* NbTa3P4 (C2): WC (remark: doubtful: it includes the strain energy of another functional's geometry) mixing energy relative to NbP and TaP in the I41md structure -0.450 meV per atom